First-principles data

compound, space group, functional, E_form [eV per atom], experimental value
HfSc2MgCa2O8, P21/c, HSEsol, -3.47, -
MoBeN2, P63mc, DFT-r2SCAN, -0.91, -
V3O5B, P21212, DFT-HSE06, -2.65, -
Mo2PtN3, P-6m2, DFT-r2SCAN, -0.46, -
silicon monotelluride (SiTe), P63mc, optB86b-vdW, 0.04, -
Co2Lu2O7, Fd-3m, DFT-r2SCAN, -2.37, -
Bi15Ni27S16, Pm, DFT-r2SCAN, -0.27, -
Al4CdAs4Te, I-4, r2SCAN+rVV10, -0.51, -
Mo3Te3S, R-3, rev-vdW-DF2, -0.34, -
Sn4YTe2, P-3m1, DFT-r2SCAN, -0.58, -
Ir5Sr3Te13, C2/m, DFT-r2SCAN, -0.73, -
claudetite I (arsenic trioxide), -, r2SCAN+rVV10, -1.29, "formation enthalpy = -312.8 kcal/mol for As4O6 (monoclinic, 298 K)"
nickel digermanide (NiGe2), P4/mbm, DFT-r2SCAN, -0.10, -
KReN2, P63/mmc, DFT-r2SCAN, -0.31, -
BaHfTi5O3N5, I4/mmm, DFT-r2SCAN, -2.45, -
PtAg2, P63/mmc, DFT-r2SCAN, -0.05, -
Pt3SbP5, P3, DFT-HSE06, -0.72, -
CaSi2B2O8, P-1, DFT-r2SCAN, -2.83, -
Ti2Ge2F15, P3, r2SCAN+U+rVV10, -3.02, -
SnNaSbO3, P213, DFT-r2SCAN, -1.43, -
Rb3Sc8S12, P-3m1, r2SCAN+rVV10, -2.11, -
ThYSi2, Pmma, DFT-r2SCAN, -0.77, -
Ba5Sr2O5(O2)2, I4/mmm, DFT-r2SCAN, -2.53, -
Cu6PtO8, C2/m, DFT-r2SCAN, -0.70, -